Simulation summary

reaction Rh(acac)2* + O* → Rh(acac)* + CH3C(O)2CHC(CH3)O* on Rh(111), acac: acetylacetonate | r²SCAN+rVV10//rev-vdW-DF2 (remark: the same calculation in rev-vdW-DF2 missed its lab check; close to its periodic image, so may depend on the cell's size; DFT didn't follow the whole path; the slab's lower magnetic state isn't used) | activation barrier from the separately adsorbed reactants: 2.55 eV
reaction Co(Cp)* → Co(cyclo[CCHCHCHCH])* + H* on Co(0001) | r²SCAN+rVV10//rev-vdW-DF2 (remark: the same calculation in rev-vdW-DF2 missed its lab check) | activation barrier from the adsorbed reactant: 1.04 eV
an extra Na atom in amorphous Si4O5N2, charge +1, mean over cells' lowest sites | r²SCAN (remark: a learned potential made the glass) | Bader charge of Na: 0.93 e | net spin moment: 0 μB
a stack of WS2, MoS2 and WS2 (bottom to top) in AbA BaB AbA stacking, sites lettered from the bottom, anions in capitals, strained to a common lattice | rev-vdW-DF2 with spin-orbit coupling (remark: not checked against measurements) | computed band gap: 1.09 eV
I-loss channel forming ZrO⁻ in DEA to gaseous ZrOI | ωB97M-V//ωB97X-D3(BJ) (remark: not checked against measurements) | thermochemical threshold energy at 0 K: 2.18 eV
CHCCC on Ru(0001) | optB88-vdW//rev-vdW-DF2 (remark: the same calculation in rev-vdW-DF2 missed its lab check) | formation energy (against CH4(g) and H2(g)): 5.15 eV
CCN* → C2* + N* step on ruthenium/silicon-terminated CsCl-type RuSi(110) | harmonic transition-state theory on RPBE//rev-vdW-DF2 (remark: a much lower path may exist) | log10 of the forward rate constant in s⁻¹ (200 °C): -14.2 | log10 of the forward rate constant in s⁻¹ (300 °C): -9.7 | log10 of the forward rate constant in s⁻¹ (400 °C): -6.5 | log10 of the backward rate constant in s⁻¹ (300 °C, per site at unit coverages): -0.5
pseudomorphic niobium on rhodium (111) | RPBE (remark: the same calculation in r2SCAN+rVV10 missed its lab check on wetting) | energy per atom to add monolayer 1 from the unstrained bulk metal (negative if it wets): 0.13 eV | energy per atom to add monolayer 2 from the unstrained bulk metal: 0.22 eV | energy per atom to add monolayer 3 from the unstrained bulk metal: 0.42 eV | change in surface energy from the first monolayer, against the bulk metal: 0.34 J/m² | binding energy per atom of the first monolayer against free atoms (positive if bound): 6.25 eV | energy per atom to bury the first monolayer under the substrate's top layer: -0.90 eV
low-density a-InGaZnO4 (ρ = 5.24 g/cm³), O atom (bonded to 1 In and 2 Ga at 1.85 to 2.20 Å), non-defective cell, melt-quench realization 1 | r²SCAN (remark: such values missed their lab check; a learned potential made the glass) | quadrupole coupling C_Q of ¹⁷O: 5.49 MHz | field-gradient asymmetry η: 0.40
amorphous Al2O3 with 7.2×10¹⁴ OH/cm², inhibitor layer of 1,2,4-triazole (bound by triazole + OH* → C2H2N3* + H2O), supercell area of 1.11 nm² | r²SCAN+rVV10 (remark: this method missed its lab check on layers' densities and losses; another form might fill its gaps; one patch of a glass that a learned potential made; sensitive to the site; some protons have moved; the slab has a lower form) | reaction energy per added molecule (from 1.8 to 2.7 per nm²): -0.34 eV | reaction energy per added molecule (from 2.7 to 3.6 per nm²): 0.15 eV
amorphous In2O3, In atom (neighbours O at 2.02, 2.08, 2.12, 2.20 and 2.24 Å; nearest metal In at 3.22 Å; 2.21 Å from the defect) at an O vacancy (charge +2; the missing O was bonded to 3 In; nearest metals In at 2.2 Å, In at 2.4 Å, In at 2.6 Å, In at 3.2 Å and In at 3.6 Å) | r²SCAN ΔSCF (remark: not checked against measurements; a learned potential made the glass; without the cell's charged background, about 0.2 eV higher per unit of positive charge) | core-level In 3d binding-energy shift (relative to its element's mean in the defect-free film): 0.17 eV
the gas-phase dissociative ionization e⁻ + RhOBr2 → RhBr2 + O⁺ + 2 e⁻ | CCSD(T)//ωB97X-D3(BJ) (remark: not checked against measurements; some of this molecule's thresholds have a large triples correction) | thermochemical threshold energy at 0 K: 17.30 eV
4H-SiC(0001) slab with each top Si singly terminated by OH, after one-for-one replacement of OH with Cl to a coverage of 1.0 Cl/nm², reaction OH(surface) + HCl(g) → Cl(surface) + H2O(g), cell area 0.98 nm² | RPBE//r²SCAN+rVV10 (remark: r2SCAN+rVV10 missed its lab check on metals; on the hexagonally stacked one of this polytype's two terraces; the starting surface has a lower form) | mean reaction energy (from zero up to this coverage): 0.48 eV
bare Ru(0001) versus amorphous HfO2 with 6.7 OH per nm², initial uptake of trichloro(cyclopentadienyl)hafnium after the inhibitor bis(dimethylamino)dimethylsilane (100 Pa; a full layer wherever it stays), precursor at 10 Pa | transition-state theory on optB88-vdW//r²SCAN+rVV10 (no better than guessing on published processes) (remark: r2SCAN+rVV10 missed its lab check on sticking probabilities; first steps on ideal surfaces, not a film's selectivity; one patch of a glass that a learned potential made; this approach missed its lab check on selectivity; uptake on HfO2 is rough; uptake on Ru(0001) may be too high) | log10 of the uptake rate on Ru(0001) over that on HfO2 (150 °C): -1.7 | log10 of the uptake rate on Ru(0001) over that on HfO2 (250 °C): -1.8 | log10 of the uptake rate on Ru(0001) over that on HfO2 (350 °C): -2.7
amorphous indium-zinc oxide (1:3 In:Zn), O atom (neighbours Zn at 1.94 Å (which has 4 O), Zn at 1.96 Å (4 O), Zn at 1.99 Å (5 O), Zn at 2.32 Å (5 O)), non-defective cell, melt-quench realization 4, spectrum broadened by 1 eV, photon energies calibrated using the experimental ZnO peak | r²SCAN with half a core hole (remark: such values missed their lab check; a learned potential made the glass) | onset of the O K-edge absorption (where the cross-section reaches 0.25 Mb): 531.56 eV | centroid of the O K-edge absorption (over 528 to 548 eV): 538.72 eV | peak energy of the O K-edge absorption (1st of 2 peaks): 534.5 eV | peak energy of the O K-edge absorption (2nd of 2 peaks): 542.9 eV
am-SiO2 with a surface concentration of 4.1 Si-CH3 moieties per nm², I atom (in HfI3; bonded to Hf; one of 3 alike) of reacted HfI4 (split into HfI3 (on O) and I (on Si)), adsorbate coverage of 0.69 per nm² | r²SCAN ΔSCF on r²SCAN+rVV10 geometries (remark: not checked against measurements; one small patch, and a learned potential made the glass; other products may be lower) | core-level I 3d5/2 binding-energy shift (relative to I bonded to Hf in gaseous HfI4): -1.25 eV | initial-state part of the I 3d5/2 shift (relative to I bonded to Hf in gaseous HfI4): -0.74 eV | final-state (screening) part of the I 3d5/2 shift (relative to I bonded to Hf in gaseous HfI4): -0.51 eV
amorphous SiBCN with 8% H (modelled as Si28B24N54C8H10), one CO molecule, at one cell's bottleneck, in a ring of 4 Si, 4 B, 2 C and 6 N atoms, centred 1.84 Å from the nearest atom of the undisturbed glass, closest contact O to H 1.88 Å | r²SCAN on r²SCAN+rVV10 geometries (remark: not checked against measurements; the glass is a bond-switching model; for the intact gas, which may also react with the glass) | barrier to permeation (highest point of the easiest path through the glass, relative to the free gas): 1.18 eV | barrier to diffusion (highest point of the easiest path through the glass, relative to the lowest site): 1.35 eV
pristine monoclinic HfO2(-111), F atom (in C4F5; bonded to C; F-C 1.30 Å; one of 2 alike) of reacted hexafluorobutadiene (split into C4F5 (on Hf and O) and F (on Hf)), adsorbate coverage of 0.76 per nm² | HSE06 ΔSCF on r²SCAN+rVV10 geometries (remark: its lab check passed, but had no case like this; other products may be lower) | core-level F 1s binding energy (from the vacuum level of the adsorbate-free surface, calibrated to one measured line): 693.68 eV
freestanding (100)-oriented Hf0.5Zr0.5O2 thin film 2 cation layers thick, cut from the ferroelectric orthorhombic Pca2_1 phase, polarization along the c axis, alternating Hf/Zr layers, coverage of 2 H2O per 26 Å² on each surface | r²SCAN+rVV10 (remark: not checked against measurements) | mean bond length of O bound to 2 cations (at the polarization's positive face): 2.01 Å | mean Bader charge of O bound to 2 cations (at the polarization's positive face): -1.26 e | mean bond length of O bound to 3 cations (at the polarization's positive face): 2.14 Å | mean Bader charge of O bound to 3 cations (at the polarization's positive face): -1.35 e | mean bond length of O bound to 4 cations (at the polarization's positive face): 2.18 Å | mean Bader charge of O bound to 4 cations (at the polarization's positive face): -1.33 e
O vacancy filled by one H in amorphous In-Ga-Zn oxide, In:Ga:Zn atomic ratio 5:1:3, site mean, E_F set to the CBM, μ values = ½E(O2) and ½E(H2) | HSE06 (remark: a learned potential made the glass; not checked against measurements; some of its traps are shallow in r2SCAN, and may ionise in a larger cell) | formation energy (charge -1): 4.90 eV
gaseous BCl(AsH3), name: (arsine)chloroboron | ωB97M-V//ωB97X-D3(BJ) (remark: the neutral has a lower form) | change in the cation's energy on relaxing from the neutral's geometry: -1.91 eV
fluorinated monoclinic ZrO2(-111) surface at a F coverage of 18.0 nm⁻², reaction Zr(hfac)* + 3 F* → Zr vacancy + ZrF3(hfac)(g) at a top Zr atom (originally bonded to already come out onto the surface, 6.4 Å from its site, and has 6 F), after surface restructuring, in a cell of 1.33 nm² | HSE06-D3(BJ)//r²SCAN+rVV10 (remark: not checked against measurements; the surface has many rebuilt forms, and lower ones may exist; the surface is metastable, as it has a lower form) | desorption energy of the etch product: 2.74 eV
CaF2 surface with (111) orientation, reaction Ca* + 2 F* + Hacac(g) → Ca vacancy + CaF(acac)(g) + HF(g) at a top Ca atom (originally bonded to 7 F), cell area 1.52 nm² | HSE06-D3(BJ)//r²SCAN+rVV10 (remark: r2SCAN+rVV10 missed its lab check on which materials etch) | overall reaction energy per atom removed: 5.78 eV
gaseous GaCl2(OSiH3), name: dichloro(siloxo)gallium | B2GP-PLYP-D3(BJ)//ωB97X-D3(BJ) (remark: not checked against measurements) | vertical ionization energy: 11.56 eV | adiabatic ionization energy: 10.30 eV | vertical electron affinity: 0.34 eV | adiabatic electron affinity: 1.74 eV | anion vertical detachment energy: 3.18 eV